Simulation summary

Within DFT (r2SCAN), PtBa2SiO6 in P2_1 is found to have a formation enthalpy of -2.4 eV atom⁻¹.
Bi3CuO6 in P2/m was studied in r²SCAN+U+rVV10, where its formation enthalpy equals -1.2 eV atom⁻¹.
WTiZrS7 in Pm was studied in r²SCAN+rVV10, where its formation enthalpy equals -1.2 eV atom⁻¹.
Within DFT (r2SCAN), Ta3TiC in P2/m is found to have a formation enthalpy of -0.4 eV atom⁻¹.
Within r²SCAN+rVV10, NiMo5P2 in Ima2 is found to have a formation enthalpy of -0.3 eV atom⁻¹.
Be13C5N2 in I-4m2 was studied in DFT (r2SCAN), where its formation enthalpy equals -0.5 eV atom⁻¹.
Within DFT (r2SCAN), VCd4Li3S8 in P-4 is found to have a formation enthalpy of -1.0 eV atom⁻¹.
Within DFT (r2SCAN), BaNiH4 in Cmcm is found to have a formation enthalpy of -0.4 eV atom⁻¹.
Within r²SCAN+U+rVV10, CuO (cupric oxide) in C2/c is found to have a formation enthalpy of -0.8 eV atom⁻¹. As measured, CuO (tenorite, C2/c) has a formation enthalpy of -157.3 kJ/mol (298 K).
Within r²SCAN+rVV10, Hg2OS in P-1 is found to have a formation enthalpy of -0.5 eV atom⁻¹.
Within r²SCAN+rVV10, Mg3O5Te in P2_1 is found to have a formation enthalpy of -2.4 eV atom⁻¹.
Within r²SCAN+rVV10, Ga2Mg2PN5 in P1 is found to have a formation enthalpy of -1.0 eV atom⁻¹.
PoTeSe in P2_1/m was studied in rev-vdW-DF2, where its formation enthalpy equals 0.0 eV atom⁻¹.
GaRuYSb3 in R3m was studied in r²SCAN+rVV10, where its formation enthalpy equals -0.3 eV atom⁻¹.
Ir3Ru2Ti3Si2O20 in Cmm2 was studied in r²SCAN+U, where its formation enthalpy equals -2.1 eV atom⁻¹.
Ga2FeCoSr4As2O6 in P-4m2 was studied in DFT (r2SCAN), where its formation enthalpy equals -2.1 eV atom⁻¹.